First-principles data

Pt/Rh/Ru(0001) at −0.3% strain
functional: VASP (RPBE)
d-band centre (ε$_{d}$): -2.25 eV
lowest ΔE for place exchange with the second layer: 0.40 eV
signed deviation of OH from the scaling relation: 0.27 eV
overpotential for ORR: 0.402 V
HER overpotential: 0.02 V

HfNF (Fdd2)
functional: DFT (r2SCAN)
density: 9.55 g/cm³
cohesion energy: 6.83 eV per atom

(111)-oriented silicon with a mixed monolayer (⅓ As, ⅔ CF$_{3}$) under an applied strain of +3%
functional: VASP (PBE)
ΔE$_{graft}$: 0.377 eV per site
ionization potential: 6.25 eV

Ba3Al2Si2H4 (R-3m)
functional: r2SCAN+rVV10
volume per atom: 20.9 A^3/atom

TiPS (Immm)
functional: DFT-PBE
magnetization M: 0.00 μ_B/atom

WMnB (Pnma), (101) face
functional: DFT (r2SCAN)
surface formation energy: 3.10 J m⁻²

PrFeSi (P4/nmm)
functional: DFT-PBEsol
volume per atom: 18.7 A^3/atom

CaUO4 (R-3m)
functional: DFT (r2SCAN)
density: 7.44 g/cm³
energy above the convex hull of competing phases: -122 meV/atom
cohesion energy: 6.63 eV per atom
experimental value: density 7.45 g/cm³

Ag$_{2}$Au$_{3}$SeS$_{4}$ (C2/m)
functional: DFT (r2SCAN)
magnetization M: 0.00 μ_B/atom

MgAu3 (I4/mmm)
functional: DFT (r2SCAN)
density: 14.79 g/cm³
energy above the convex hull of competing phases: 5 meV/atom
cohesion energy: 3.40 eV per atom
D(E$_{F}$): 0.24 per eV per atom

C14 YMg$_{2}$ (P6$_{3}$/mmc)
functional: DFT (r2SCAN)
magnetization M: 0.00 μ_B/atom

BaAuGa (P213)
functional: DFT (r2SCAN)
volume per atom: 28.2 A^3/atom